With r2SCAN+D3(BJ), we obtain for ordered Hf0.5Ti0.5SeTe (Pm, no. 6) a unit-cell edge length a of 6.457 Å, a length of lattice vector b of 3.757 Å, a unit cell dimension c of 6.509 Å, a volumetric mass density of 6.725 g/cm3, an average nearest-neighbor distance of 2.654 Å and a β angle of the conventional unit cell of 90.03 deg.